Simulation summary

Compound	Space group	Functional	Debye temperature ΘD from the average sound velocity [K]
francium gold bromide Fr5AuBr4	I4/mmm, #139	DFT (PBEsol)	88.05